Computed values

Formula & Symmetry & System & Theory & Theoretical band gap [eV] \\
\hline
(1 0 0) tetragonal Cu8Ge surface & I4/mmm, no. 139 & 3.8 Å film & HSE06 & 0.00 \\